Task: estimate the r²SCAN+rVV10 result for BaTa₂Se₄ (Pbcn, no. 60).
Answer: magnetization M 0.0 μ_B/atom

Task: estimate the rev-vdW-DF2 result for Ta₂CTe₂ (P6₃mc, no. 186).
Answer: magnetization M 0.0 μ_B/atom

Q: What does r²SCAN+rVV10 give for SnNbS₂ (R3̄m, no. 166) (remark: the magnetic order is undecided)?
A: The magnetization M is 0.1 μ_B/atom.

Q: What does DFT (r2SCAN) give for silicon nitride (Si₃N₄) (P6₃/m, no. 176)?
A: The magnetization M is 0.0 μ_B/atom.

Q: What does r²SCAN+U+rVV10 give for W₅Re₂O₂₂ (C2, no. 5)?
A: The magnetization M is 0.0 μ_B/atom.

Q: What does DFT (r2SCAN) give for GeSiO₄ (P3₁21, no. 152)?
A: The magnetization M is 0.0 μ_B/atom.

Q: What does hybrid DFT (HSE06) give for MgCdO₂ (R3̄m, no. 166)?
A: The magnetization M is 0.0 μ_B/atom.

Q: What does DFT (r2SCAN) give for Cs₂HfO₃ (Cmce, no. 64)?
A: The magnetization M is 0.0 μ_B/atom.

Task: estimate the HSEsol result for BiCu₁₆Ga₈Al₇Te₃₂ (P4̄, no. 81).
Answer: magnetization M 0.0 μ_B/atom

Task: estimate the r²SCAN+rVV10 result for Cs₂(N₃)Br (I4/mmm, no. 139).
Answer: magnetization M 0.0 μ_B/atom

Task: estimate the PBE0 result for BaY₂SiO₃N₂ (Fmmm, no. 69).
Answer: magnetization M 0.0 μ_B/atom

Q: What does DFT (r2SCAN) give for MnPd₅Cd₂ (C2/m, no. 12)?
A: The magnetization M is 0.6 μ_B/atom.

Q: What does r²SCAN+U+rVV10 give for YCu3O6 (C2/m)?
A: The magnetization M is 0.0 μ_B/atom.

Q: What does HSEsol give for Lu15W8MoO48 (P1) (remark: the magnetic order is undecided)?
A: The magnetization M is 0.0 μ_B/atom.

Task: estimate the DFT (r2SCAN) result for Cs₁₃LiMgGe₁₆ (P2₁/c, no. 14).
Answer: magnetization M 0.0 μ_B/atom

Q: What does r²SCAN+rVV10 give for norbergite-type Al₃BO₆?
A: The magnetization M is 0.0 μ_B/atom.

Q: What does DFT-PBEsol give for Co₂GaGe₂ (P3̄m1, no. 164)?
A: The magnetization M is 0.0 μ_B/atom.

Task: estimate the DFT (r2SCAN) result for TiFeGe₂ (Pbam, no. 55).
Answer: magnetization M 0.0 μ_B/atom

Task: estimate the r²SCAN+rVV10 result for Cs₂In₆Ge₃Te₁₄ (P3̄m1, no. 164).
Answer: magnetization M 0.0 μ_B/atom

Task: estimate the r²SCAN+rVV10 result for GdBi₁₇As₆Te₁₇S (P1, no. 1) (remark: the magnetic order is undecided).
Answer: magnetization M 0.2 μ_B/atom

Task: estimate the DFT-PBEsol result for TaAl₁₂ (P6₃/m, no. 176).
Answer: magnetization M 0.0 μ_B/atom

Task: estimate the r²SCAN+rVV10 result for ThOs₄Sb₁₂ (Im3̄, no. 204).
Answer: magnetization M 0.0 μ_B/atom

Q: What does r²SCAN+U give for HgMn₆O₁₃ (P1̄, no. 2) (remark: the magnetic order is undecided)?
A: The magnetization M is 0.3 μ_B/atom.

Q: What does r²SCAN+rVV10 give for Ir(HF2)3 (Im-3)?
A: The magnetization M is 0.0 μ_B/atom.

Task: estimate the DFT (r2SCAN) result for Li59RhNb12O60 (P2/m).
Answer: magnetization M 0.0 μ_B/atom

Task: estimate the r²SCAN+rVV10 result for SrCaNCl (R3m, no. 160).
Answer: magnetization M 0.0 μ_B/atom

Q: What does DFT (r2SCAN) give for NiZn2 (Cmm2)?
A: The magnetization M is 0.0 μ_B/atom.

Q: What does r²SCAN+rVV10 give for RbTlAt₄ (I4mm, no. 107)?
A: The magnetization M is 0.0 μ_B/atom.

Task: estimate the DFT (r2SCAN) result for Sr4CaO5 (C2/m).
Answer: magnetization M 0.0 μ_B/atom

Q: What does r²SCANh give for Ca₄Fe₁₄O₂₅ (R32, no. 155) (remark: the magnetic order is undecided)?
A: The magnetization M is 0.5 μ_B/atom.

Q: What does DFT (r2SCAN) give for Pb₂CdS₂F₂ (P4₂/nmc, no. 137)?
A: The magnetization M is 0.0 μ_B/atom.

Q: What does DFT (r2SCAN) give for Ba₂NdSbO₆ (R3̄, no. 148) (remark: 4f moments left out)?
A: The magnetization M is 0.0 μ_B/atom.